Computed values

| compound | space group | case | theory | remark | formation energy [eV] |
|---|---|---|---|---|---|
| CdIn2SiAs4 | I-42m | neutral As vacancy, 32-atom cell, from the pure elements | MACE-MPA-0 (machine-learned potential) | - | 2.03 |
| C4NZr5 | C2/m | neutral vacancy on the Zr sublattice (site 1 of 3), 30-atom supercell, referenced to the pure elements | DFT-PBEsol | doubtful: it relaxed to a cell whose proportions differ from the given one's by over 8% | 9.73 |
| FGaS | - | neutral vacancy on the Ga sublattice in a sheet, 48-atom supercell, referenced to the pure elements | DFT-r2SCAN | - | 6.50 |
| Au3In4 | C2/m | neutral B interstitial, 28-atom cell, Au-rich | DFT-r2SCAN | - | 2.77 |